Computed values

Formula	Theory	Bulk modulus B [GPa]
vonsenite (Fe3O2(BO3))	r²SCAN+U	173